Crystal & Symmetry & Case & Theory & Bader charge of Ge (mean over 3 atoms 2.7 Å from the defect's centre) [e] & Bader charge of Ge (mean over 3 atoms 3.3 Å from the defect's centre) [e] & Bader charge of Ge (mean over 5 atoms 4.0 Å from the defect's centre) [e] & Bader charge of Ge (mean over 3 atoms 4.8 Å from the defect's centre) [e] \\
\hline
diamond-cubic Ge & Fd-3m & B on Ge's site next to Sn on Ge's site, at the measured lattice, charge -1 & DFT (r2SCAN) & 0.12 & -0.11 & -0.01 & -0.01 \\